First-principles data

We ran DFT (LDA) on FePb₂C₆As₆ [P3̄1m, no. 162] and found that its theoretical band gap is 0.0 eV.